[r²SCAN+U+rVV10] Rb3Cu2Br2Cl5 (I4/mmm): mean atoms-in-molecules (AIM) basin volume for Rb = 26.2 Å3, mean atoms-in-molecules (AIM) basin volume for Cu = 10.8 Å3, mean atoms-in-molecules (AIM) basin volume for Br = 40.6 Å3, mean atoms-in-molecules (AIM) basin volume for Cl = 25.8 Å3
[r2SCAN] LiFeVSe3 (P21/m): principal component of the electric field gradient at the lithium site = 0.08 ×10²¹ V/m², ηQ(Li) = 0.37, magnitude of the Li quadrupole coupling constant = 0.079 MHz, highest Li NQR frequency = 0.040 MHz, principal component of the electric field gradient at the iron site = -1.48 ×10²¹ V/m², ηQ(Fe) = 0.39
[r2SCAN] Mn6Ge2P (P-62m): magnetization M = 1.97 μB/atom
[r2SCAN] monoclinic Na₄InNp₃N₈ (C2/m, no. 12): density of states at the Fermi level with spin-orbit coupling = 0.06 per eV per atom
[r2SCAN] monoclinic Co₃Ni₂Ir₃ (C2/m, no. 12), 193Ir Mössbauer spectroscopy: ⟨δ⟩ relative to Ir metal = 0.67 mm/s
[r²SCAN+rVV10] monoclinic AuSb₂S₂ (P2₁/m, no. 11): reflectivity at 450 nm = 39 %, reflectivity at 550 nm = 39 %, reflectivity at 633 nm = 40 %, reflectivity at 650 nm = 41 %
[r2SCAN] tetragonal ScMgCu₄Zn₂ (P4/mmm, no. 123): mean Bader effective charge QB of Sc = 1.54 e, mean Bader effective charge QB of Mg = 1.59 e, mean Bader effective charge QB of Cu = -0.69 e, mean Bader effective charge QB of Zn = -0.18 e
[r²SCAN+rVV10] monoclinic Ba₂GeSe₅ (P2₁/c, no. 14): atomic volume = 29.4 Å3/atom
[r2SCAN] CaPtInSn (Cmc21): bulk modulus K = 76 GPa
[r²SCAN+U] monoclinic La₂NiGeO₆ (C2/m, no. 12): atomic volume = 11.8 Å3/atom
[r²SCAN+rVV10] monoclinic NbMoTe₄ (Pm, no. 6): magnetization M = 0.00 μB/atom
[r2SCAN] triclinic AgSn₄(PO₄)₆ (P1̄, no. 2): 3p orbital population per P atom (occupied states) = 1.0, VBM-referenced center of mass of the occupied P 3p partial DOS = -5.03 eV, 2p orbital population per O atom (occupied states) = 5.0, VBM-referenced center of mass of the occupied O 2p partial DOS = -2.74 eV
[r2SCAN] LiAgPd2F6 (R3): magnetization M = 0.00 μB/atom
[r2SCAN] monoclinic ThTeO₅ (C2/c, no. 15): 5p orbital population per Te atom (occupied states) = 1.2, VBM-referenced center of mass of the occupied Te 5p partial DOS = -5.39 eV, 2p orbital population per O atom (occupied states) = 4.9, VBM-referenced center of mass of the occupied O 2p partial DOS = -2.27 eV
[r²SCAN+U] triclinic SrFe(SeO₄)₂ (P1̄, no. 2): average iron spin moment with its induced spin polarisation included = 4 μB
[HSE06] Rb2Tl2Te3 (C2/m): calculated bandgap = 0.16 eV